Computed values

Calculations on RhZrSi$_{3}$ (space group Cmmm, No. 65) with r2SCAN yield an average Zr Bader charge of 1.64 e, an average Rh Bader charge of -2.13 e and an average Si Bader charge of 0.16 e.
With r2SCAN, we obtain for potassium ferricyanide (K$_{3}$FeC$_{6}$N$_{6}$), 1M polytype an elastic constant C$_{11}$ of 22.8 GPa, an elastic constant C$_{12}$ of 15.8 GPa, an elastic constant C$_{13}$ of 12.5 GPa, an elastic constant C$_{22}$ of 28.9 GPa, an elastic constant C$_{23}$ of 14.3 GPa and an elastic constant C$_{33}$ of 36.1 GPa.
Calculations on Ga$_{2}$Ba$_{2}$SiO$_{7}$ (space group P2$_{1}$, No. 4) with HSE06 yield a calculated E$_{g}$ of 5.1 eV.
With r²SCAN+rVV10, we obtain for C$_{11}$H$_{12}$F$_{2}$O$_{4}$ (space group C2, No. 5) an average C Bader charge of 0.33 e, an average H Bader charge of 0.21 e, an average O Bader charge of -1.17 e and an average F Bader charge of -0.69 e.